DFT results

PBEsol gives interstitial H in W (space group Im-3m) (remark: not checked against measurements) a site energy of H relative to its most favourable site, E_f − E_f,min of 0.00 eV.
RPBE predicts that CsCl-type RhAl with a Σ3 (11-1)/(-1-15)[1-10] asymmetric tilt grain boundary (remark: not checked against measurements) has a W_sep of 3.24 J/m^2.
RPBE//rev-vdW-DF2 predicts that bond scission in CHOH* to give CH* and OH* on the N-terminated ε-TaN(10-11) slab (remark: not checked against measurements) has an energy change of the surface reaction, each species adsorbed on its own of -2.23 eV.
r2SCAN + a wind-force scattering model gives the hop of a single Sn impurity into an adjacent Nb vacancy in cubic Nb (space group #229) (2.86 Å jump with fractional vector 0.5, 0.5, 0.5) (remark: this method missed its lab check; its sign is often wrong in transition metals) an electron-wind coefficient K = Z*_wind ρ for current along the jump (negative for a push along the electron flow) of 82 μΩ·cm.
PBEsol ΔSCF on r2SCAN+rVV10 geometries predicts that a surface N atom (bonded to 5 Ti, and to Ru of the adsorbate; 0.2 Å below the adsorbate-free surface's top heavy atom) beside the adsorbed product of the step RuCp2 → Ru(C5H5)* + C5H5* on pristine TiN (100) facet (coverage 0.86 per nm²) (remark: its lab check passed, but had no case like this; the product may have lower forms) has a N 1s BE (vs. EF, one-point calibration to experiment) of 397.91 eV and a N 1s BE shift from the substrate signal of 0.47 eV.
r2SCAN predicts that an oxygen divacancy in wurtzite ZnO (charge +2) (remark: such values missed their lab check, which had only other elements) has a defect-induced change in the 2p binding energy of one zinc atom 1.3 Å from the center of the defect (initial-state model, relative to the perfect crystal) of 2.68 eV, an average change in zinc 2p binding energy from its perfect-crystal value for 2 atoms 2.4 Å from the defect center (initial-state approximation) of 1.71 eV, a defect-induced change in the 2p binding energy of one zinc atom 2.9 Å from the center of the defect (initial-state model, relative to the perfect crystal) of 1.90 eV, a defect-induced change in the 2p binding energy of one zinc atom 3.0 Å from the center of the defect (initial-state model, relative to the perfect crystal) of 1.66 eV, a defect-induced change in the 2p binding energy of one zinc atom 3.4 Å from the center of the defect (initial-state model, relative to the perfect crystal) of 1.71 eV and a defect-induced change in the 2p binding energy of one zinc atom 3.9 Å from the center of the defect (initial-state model, relative to the perfect crystal) of 1.84 eV.
HSE06-D3(BJ)//r2SCAN+rVV10 gives the reaction O-Ti(OiPr)3* + H2O → O-Ti(OH)(OiPr)2* + iPrOH (co-reactant's ligand exchange; following O-H* + Ti(OiPr)4 → O-Ti(OiPr)3* + iPrOH; the grafted Ti is bonded to one O and one OH of the surface) on hydroxylated anatase TiO2(001), with 4.7 terminal OH per nm² (1.28 nm² cell) (remark: not checked against measurements; other bonds change too) a ΔE_rxn from the separated reactants to the separated products of 0.37 eV, a product-complex energy relative to the separated reactants (products adsorbed, not yet desorbed) of -0.07 eV and a product desorption energy of 0.44 eV.
rev-vdW-DF2 gives CH2N(ads) → HCN(ads) + H(ads) on hexagonal MoSi2(10-11) (Si termination) (remark: this method missed its lab check) a forward activation barrier from the adsorbed reactant of 0.77 eV.
ωB97M-V//ωB97X-D3(BJ) predicts that the gas-phase protolysis MoO2Br2 + HN(CH3)2 → MoO2(N(CH3)2)Br + HBr has an Eckart-barrier tunneling enhancement factor at the highest saddle point at 100 °C of 1.3, an Eckart-barrier tunneling enhancement factor at the highest saddle point at 200 °C of 1.2, an Eckart-barrier tunneling enhancement factor at the highest saddle point at 300 °C of 1.1 and an Eckart-barrier tunneling enhancement factor at the highest saddle point at 400 °C of 1.1.
r2SCAN-D4//PBE0-D3(BJ) gives the gas-phase reaction Si(CH3)3(OCH(CH2N(CH3)2)(CH3)) → CH3N(CH3)CH2CHCH2 + Si(CH3)3(OH) (remark: the same calculation in ωB97M-V missed its lab check on main-group barriers) an Eyring activation enthalpy at 298 K (single step) of 239.1 kJ mol⁻¹.
HSE06-D3(BJ)//r2SCAN+rVV10 with a ωB97M-V cluster correction predicts that the etch step (*N)2(*NH)Si(OH) + H2O(g) → (*N)2Si(OH)2···*NH2 (H2O adding across the Si-N back bond (to *NH)) on OH/NH-terminated β-Si3N4(0001) (6.0 OH/nm², 6.0 NH/nm²) (1.50 nm² cell) (remark: r2SCAN+rVV10 missed its lab check on barriers; the surface is metastable, as it has a lower form) has an intrinsic activation barrier (referenced to the adsorbed reactants) of 2.10 eV, an ETS (relative to separated reactants) of 1.54 eV and a reverse barrier of 0.55 eV.
r2SCAN gives Bi replacing Rh at the coherent twin interface with (111) twin plane in cubic Rh (space group #225) (remark: not checked against measurements) a ΔE_seg (site adjacent to the fault plane, nearest position, negative = segregation favored) of -0.036 eV and a minimum segregation energy among sites near the fault, negative if attractive of -0.047 eV.
DD-RSH-CAM gives a Cu-on-Si substitution in sinoite (Si2ON2) (remark: this method missed its lab check) a highest thermodynamically stable charge state of 1 e.
r2SCAN gives a Ga atom (bonded to 4 O; to 5 O without the defect; 2.19 Å from the defect) at an O vacancy holding two H (charge +2; as one H on metal and a hydroxyl; the missing O was bonded to 1 In, 2 Ga and 1 Zn; nearest metals Ga at 1.7 Å, Ga at 2.2 Å, In at 2.4 Å, Zn at 2.5 Å and Zn at 3.6 Å) in In-Ga-Zn oxide (amorphous, 1:2:1 metal atomic ratio) (remark: not checked against measurements; a learned potential made the glass; without the cell's charged background, about 0.2 eV higher per unit of positive charge; with the core hole its sign may differ) an initial-state Ga 1s core-level shift (CLS) from the mean Ga binding energy in the defect-free film of 0.10 eV and a Ga 1s BE shift (initial state only, same atom, defective minus pristine) of 0.19 eV.
PBEsol predicts that cubic CaTl3 (space group #221) (r2SCAN structure) has an areal ballistic conductance for transport normal to the (001) plane of 0.739 ×10¹⁵ S/m², an areal ballistic conductance for transport normal to the (110) plane of 0.776 ×10¹⁵ S/m² and an areal ballistic conductance for transport normal to the (111) plane of 0.771 ×10¹⁵ S/m².
LAK on r2SCAN geometries predicts that a Zn atom (bonded to 4 O; 2.74 Å from the defect) at interstitial H (charge +1; as a hydroxyl; nearest metals Zn at 2.4 Å, Ga at 2.5 Å, Zn at 2.7 Å, Zn at 3.3 Å and Zn at 3.3 Å) in low-density a-InGaZnO4 (ρ = 4.75 g/cm³) (remark: such values missed their lab check; a learned potential made the glass; includes a lasting rearrangement of the glass) has a ⁶⁷Zn C_Q of 25.6 MHz.
r2SCAN gives the metal atom (of those within 4 Å) whose 1s level changes most at interstitial H (charge +1) in a-InGaO (In:Ga = 3:1) (remark: such values missed their lab check; a learned potential made the glass; some sites aren't minima in HSE06; some sites include a lasting rearrangement of the glass) a mean abs(C_Q) of ⁷¹Ga for 4 sites with Ga as that atom of 16.8 MHz, a min abs(C_Q) of ⁷¹Ga for 4 sites with Ga as that atom of 12.9 MHz, a max abs(C_Q) of ⁷¹Ga for 4 sites with Ga as that atom of 20.2 MHz and a SD (1σ) of absolute ⁷¹Ga C_Q values (4 Ga sites) of 3.9 MHz.
LAK ΔSCF on r2SCAN geometries gives an O atom (neighbours Ga at 1.83 Å (which has 4 O), Zn at 1.92 Å (4 O), In at 2.17 Å (5 O), In at 2.63 Å (6 O); 2.9 Å from the defect) at an O vacancy (charge +2; the missing O was bonded to 2 In and 1 Ga; nearest metals In at 2.3 Å, Ga at 2.4 Å, In at 2.4 Å, In at 2.7 Å and Ga at 3.5 Å) in In-Ga-Zn oxide (amorphous, 2:1:1 metal atomic ratio) (remark: not checked against measurements; a learned potential made the glass; includes a lasting rearrangement of the glass; without the cell's charged background, about 0.2 eV higher per unit of positive charge) a XPS chemical shift ΔEb of the O 1s level relative to its mean in the defect-free film of 0.54 eV.
r2SCAN-D4//ωB97X-D3(BJ) predicts that the gas-phase dissociative ionization e⁻ + AlCl2(NMe2) → AlCl2⁺ + NMe2 + 2 e⁻ (remark: not checked against measurements) has a thermochemical threshold at 0 K of 11.64 eV.
TASK gives ScGe2 (space group Cmcm) (remark: not checked against measurements) an areal ballistic conductance for transport normal to the (001) plane of 0.709 ×10¹⁵ S/m², an areal ballistic conductance for transport normal to the (100) plane of 0.588 ×10¹⁵ S/m², an areal ballistic conductance for transport normal to the (010) plane of 0.435 ×10¹⁵ S/m², an areal ballistic conductance for transport normal to the (110) plane of 0.583 ×10¹⁵ S/m², an areal ballistic conductance for transport normal to the (101) plane of 0.628 ×10¹⁵ S/m² and an areal ballistic conductance for transport normal to the (011) plane of 0.705 ×10¹⁵ S/m².
LDA predicts that perovskite SrTiO3 with 6 Zr for Ti in 8 formula units (one quasi-random cell, stress-free, space group P21, pseudocubic axes a ≤ b ≤ c, single domain at 0 K and fixed strain) (remark: the same calculation in r2SCAN+rVV10 missed its lab check; the cell is polar, so this may be a frozen ferroelectric's response; omits the quantum motion that keeps real SrTiO3 non-polar) has a static relative permittivity εr (lowest principal value) of 35.4, an intermediate principal static relative permittivity of 41.3 and a largest principal component of the total (electronic + ionic) static dielectric tensor of 55.2.
vdW-DF2 predicts that HCHO adsorbed on bare CoSi2(111), ending in a Si-Co-Si trilayer (coverage 0.91 per nm², intact) has a shortest O_ads–Si_surf bond distance of 1.76 Å.
r2SCAN-D4//ωB97X-D3(BJ) predicts that the gas-phase dissociative ionization e⁻ + C2F3Cl → C2F3⁺ + Cl + 2 e⁻ (parent molecule: chlorotrifluoroethylene) (remark: a ground state's spin is unsure) has a thermochemical threshold at 0 K of 13.76 eV.
rev-vdW-DF2 predicts that the transfer of an hfac ligand from adsorbed AlH(hfac) to the Ru(0001) surface to leave adsorbed AlH (hfac: hexafluoroacetylacetonate) has a r(Al···O) of the scissile bond in the transition structure of 2.92 Å, a transition-state imaginary-mode wavenumber with immobile slab atoms, sign dropped of 58 cm-1, a net Bader charge of the adsorbate at the transition state of -0.38 e and an E_ZPE(TS) − E_ZPE(IS) of -0.03 eV.
PBE0-D3(BJ)/SMD//B3LYP-D4 with 12 explicit outer waters gives ligand substitution in aqueous medium ([TaO(OH)3(H2O)2] + C6H6O2 ⇄ [Ta(C6H4O2)(OH)3(H2O)] + 2 H2O) (ligand, in any protonation state: catecholate) (remark: not checked against measurements, and ωB97M-V/SMD's mean absolute error on binding constants is 1.8 log units) a decadic logarithm of Keq at 25 °C of 7.6.
ωB97M-V/C-PCM//B3LYP-D4 with no outer waters and a literature proton hydration energy gives the acid dissociation [CaF(H2O)7]⁺ ⇌ [CaF(OH)(H2O)6] + H⁺ in water (remark: the same calculation in ωB97M-V/SMD missed its lab check) a pK_a at 25 °C of 16.2.
rev-vdW-DF2 gives the band of the bend of SiH bonded to two Cl and Ge (the higher in wavenumber of 2 such; one mode per cell) at the reacting site after the step SiH2Cl2(g) → SiHCl2* + H* (at the two atoms of one dimer (bare Si and bare Ge)) on clean, 2×1-reconstructed (001) face of silicon (2.4 nm² cell) (remark: the product may have lower forms) a harmonic frequency of 745 cm-1.
rev-vdW-DF2//r2SCAN+rVV10 gives the reaction O-H* + Mo(NtBu)2(NMe2)2 → O-Mo(NtBu)2(NMe2)* + HNMe2 (first ligand exchange) on hydroxylated monoclinic HfO2(-111), with 2.3 terminal OH and 2.3 bridging OH per nm² (1.31 nm² cell) (remark: not checked against measurements) a binding energy before reaction (negative if bound) of -1.50 eV, a ΔE_rxn from the separated reactants to the separated products of -0.96 eV, an energy of reaction from isolated reactants to isolated products, at the best site identified of -2.20 eV, a product-complex energy relative to the separated reactants (products adsorbed, not yet desorbed) of -1.73 eV and a product desorption energy of 0.77 eV.
binary-encounter-Bethe (BEB) theory on Hartree-Fock orbitals with an ωB97M-V threshold gives gaseous SnCl2(OiPr) (name: dichloro(isopropoxo)tin) (remark: not checked against measurements) a total electron impact ionisation cross-section at 70 eV of 18.3 Å², a total electron impact ionisation cross-section at 100 eV of 17.9 Å², a total electron impact ionisation cross-section at 200 eV of 14.1 Å², a total electron impact ionisation cross-section at 500 eV of 8.22 Å² and a total electron impact ionisation cross-section at 1000 eV of 4.97 Å².
PBEsol predicts that a single Au adatom on α-cristobalite SiO2(101) with 4.9 F per nm² (unreacted with the surface) (remark: the same calculation in r2SCAN+rVV10 missed its lab check) has an energy required to remove the adatom from the surface to vacuum as a free atom of 0.11 eV.
transition-state theory on optB88-vdW//r2SCAN+rVV10 (no better than guessing on published processes) gives the initial uptake of isopropoxodimethylaluminium after the inhibitor bis(dimethylamino)dimethylsilane (100 Pa; a layer with a one-molecule gap in each cell wherever it stays) on bare tungsten(110) versus amorphous SiO2, OH coverage 4.1 nm⁻² (precursor at 10 Pa) (remark: r2SCAN+rVV10 missed its lab check on sticking probabilities; first steps on ideal surfaces, not a film's selectivity; one patch of a glass that a learned potential made; the reference surface relaxed to a lower form; the slab has a lower form; this approach missed its lab check on selectivity; uptake on SiO2 may be too high; uptake on W(110) may be too high) a log10 of the uptake rate ratio of W(110) to SiO2 at 150 °C of 0.0, a log10 of the uptake rate ratio of W(110) to SiO2 at 250 °C of 0.1 and a log10 of the uptake rate ratio of W(110) to SiO2 at 350 °C of 0.2.
LDA predicts that perovskite-type SrTiO3 in which barium replaces 7 of the strontium atoms in 8 formula units (one quasi-random cell, stress-free) (remark: not checked against measurements) has a formation energy relative to 0.125 perovskite SrTiO3 + 0.875 perovskite BaTiO3 of 9.2 meV per formula unit.